{"compound": "trigonal Mo3SnS6Se2", "space_group": "No. 156", "system": "phosphorus replacing sulfur (site 2 of 6), 1 in 18", "method": "GFN1-xTB (tight binding)", "density of electronic states g(E) within roughly 0.4 eV on either side of the Fermi level [states/eV per atom]": 0.273}
{"compound": "tetragonal Sc6InGa", "space_group": "No. 123", "system": "niobium replacing scandium (next to 4 In and 8 Sc), 1 in 24", "method": "r2SCAN", "density of electronic states g(E) within roughly 0.4 eV on either side of the Fermi level [states/eV per atom]": 1.284}
{"compound": "monoclinic FeCo4Ni8", "space_group": "No. 12", "method": "r2SCAN", "density of electronic states g(E) within roughly 0.4 eV on either side of the Fermi level [states/eV per atom]": 0.886, "spin polarisation of the electronic states near the Fermi level [%]": -68.14, "highest spin moment of any atom [μB]": 3.027}
{"compound": "hexagonal SrAu4Zn6", "space_group": "No. 187", "method": "WC", "density of electronic states g(E) within roughly 0.4 eV on either side of the Fermi level [states/eV per atom]": 0.368}
{"compound": "ZrMn2B2", "space_group": "I4/mmm", "method": "PBEsol+DMFT", "largest screened d-shell local moment in the paramagnetic phase [μB]": 1.175, "max. d-shell μ_inst [μB]": 2.232}
{"compound": "tetragonal Sr2Mg4InGa3", "space_group": "No. 115", "system": "neutral magnesium-on-gallium antisite defect (5-fold site), 30-atom cell", "method": "r2SCAN", "density of electronic states g(E) within roughly 0.4 eV on either side of the Fermi level [states/eV per atom]": 0.491}
{"compound": "cubic LiScPdSn (110) surface", "space_group": "No. 216", "system": "9.1 Å film", "method": "r2SCAN", "E_vac − EF [eV]": 2.78}
{"compound": "tetragonal BaPt2P2", "space_group": "No. 139", "system": "neutral barium vacancy, 25-atom cell, from the pure elements", "method": "LDA", "remark": "doubtful: it includes the strain energy of another functional's geometry", "defect formation enthalpy ΔHf [eV]": 5.03}
{"compound": "In8N3As5", "space_group": "I-4m2", "system": "S substituting for As (site 2 of 2), 1 in 10", "method": "HSE06", "substitution energy E_sub [eV]": -1.32}
{"compound": "orthorhombic Sr3PdP4 (100) surface", "space_group": "No. 71", "system": "11.5 Å film", "method": "HISS", "calculated energy band gap [eV]": 0.00}
{"compound": "trigonal NiCu2", "space_group": "No. 164", "system": "neutral nickel vacancy, 27-atom cell", "method": "PBEsol", "density of electronic states g(E) within roughly 0.4 eV on either side of the Fermi level [states/eV per atom]": 0.748, "spin polarisation of the electronic states near the Fermi level [%]": -7.65, "highest spin moment of any atom [μB]": 0.113}
{"compound": "IrB3", "space_group": "P63/mmc", "method": "r²SCAN+D3(BJ)+SOC", "density of electronic states g(E) within roughly 0.4 eV on either side of the Fermi level [states/eV per atom]": 0.364}
{"compound": "orthorhombic HfPtPd2 (001) surface", "space_group": "No. 63", "system": "9.2 Å film", "method": "r²SCAN+SOC", "remark": "doubtful: it includes the strain energy of another functional's geometry", "surface energy γ [J/m²]": 1.74}
{"compound": "Sr2SnO4", "space_group": "P42/ncm", "system": "Au substituting for Sn, 1 in 4", "method": "BLYP", "remark": "doubtful: the moment doesn't fit the electron count, so bands are partly filled on this k-mesh", "net μ_spin per cell [μB]": 0.778, "highest spin moment of any atom [μB]": 0.292}
{"compound": "orthorhombic CoCrP2", "space_group": "No. 26", "system": "neutral oxygen interstitial defect, 32-atom cell", "method": "PBEsol", "density of electronic states g(E) within roughly 0.4 eV on either side of the Fermi level [states/eV per atom]": 0.690, "spin polarisation of the electronic states near the Fermi level [%]": -2.18, "net μ_spin per cell [μB]": 5.046, "highest spin moment of any atom [μB]": 0.873}
{"compound": "Pt3Ni4", "space_group": "Immm", "system": "(010) surface, 7.1 Å film", "method": "PBEsol", "density of electronic states g(E) within roughly 0.2 eV on either side of the Fermi level [states/eV per atom]": 1.652, "spin polarisation of the electronic states near the Fermi level [%]": -55.16, "highest spin moment of any atom [μB]": 0.796}
{"compound": "tetragonal WIr8", "space_group": "No. 139", "method": "PET-MAD-S 1.6 (machine-learned potential)", "ΔHf [eV atom⁻¹]": -0.13}
{"compound": "monoclinic Pt7Cu5", "space_group": "No. 12", "method": "HSEsol", "density of electronic states g(E) within roughly 0.4 eV on either side of the Fermi level [states/eV per atom]": 0.581}
{"compound": "orthorhombic ZrMoSi", "space_group": "No. 62", "system": "gold replacing molybdenum, 12.5% Au", "method": "vdW-DF3-opt2", "density of electronic states g(E) within roughly 0.4 eV on either side of the Fermi level [states/eV per atom]": 0.496}
{"compound": "orthorhombic SrN6 (010) surface", "space_group": "No. 70", "system": "8.6 Å film", "method": "r2SCAN", "conduction band minimum below the vacuum level [eV]": 1.82}
{"compound": "KGeNO", "space_group": "Pca21", "system": "(100) surface, 11.5 Å film", "method": "r²SCAN+rVV10", "ionization potential [eV]": 5.01}
{"compound": "rhombohedral CaY2ZrO6", "space_group": "No. 146", "method": "HSE12s", "calculated largest Eg near the Fermi energy [eV]": 6.507, "calculated HOMO-LUMO energy gap ΔEHL [eV]": 6.507}
{"compound": "tetragonal Cs4CaF5 (001) surface", "space_group": "No. 87", "system": "9.0 Å film", "method": "r2SCAN", "E_vac − EF [eV]": 1.80}
{"compound": "β-lutetium pyrosilicate", "system": "cadmium replacing lutetium, 1 in 6", "method": "r2SCAN", "length of lattice vector a [angstrom]": 6.742, "lattice parameter b [angstrom]": 8.899, "lattice parameter c [angstrom]": 4.745, "mean dopant-site bond length (CN = 6) [angstrom]": 2.323, "relative variation of the volume per atom [%]": 0.850}
{"compound": "trigonal HfSTe", "space_group": "No. 156", "system": "two-dimensional crystal, 2 layers", "method": "optB86b-vdW", "E_vac − EF [eV]": 4.80}
{"compound": "monoclinic WSb2S (010) surface", "space_group": "No. 12", "system": "6.4 Å film", "method": "LDA", "remark": "doubtful: it includes the strain energy of another functional's geometry", "surface energy γ [J/m²]": 1.08}
{"compound": "tetragonal Fe7Co", "space_group": "No. 139", "method": "MEAM (force field)", "B0 [GPa]": 185}
{"compound": "orthorhombic In2Ga3AsSb4 (010) surface", "space_group": "No. 44", "system": "4.4 Å film", "method": "PBEsol", "ionization potential [eV]": 4.70}
{"compound": "tetragonal BaCuAlSi2", "space_group": "No. 119", "system": "arsenic replacing silicon, 1 in 10", "method": "HSE06", "substitution energy E_sub [eV]": -0.38}
{"compound": "LaPd5Ag2", "space_group": "I4/mmm", "system": "(100) surface, 4.2 Å film", "method": "PBEsol", "E_vac − EF [eV]": 4.12}
{"compound": "tetragonal ScHfAg4 (101) surface", "space_group": "No. 123", "system": "13.0 Å film", "method": "r²SCAN+SOC", "calculated energy band gap [eV]": 0.00}
{"compound": "Hf6BGe2", "space_group": "P31m", "system": "Sc substituting for Hf (14-fold site), 1 in 18", "method": "HSE06", "substitution energy E_sub [eV]": 0.36}